Q: What does r²SCAN give for orthorhombic calcium palladium oxide (Ca2Pd3O5) (Cccm)?
A: The mean atomic volume is 12.0 A^3/atom.